According to DFT-r2SCAN, an extra Ba atom in hydrogenated amorphous silicon carbonitride (SiCN:H) with 39% H (charge +2, mean over cells' lowest sites) (remark: the glass is a bond-switching model) has a Ba Bader charge of 1.61 e and a total magnetic moment of 0 μ_B.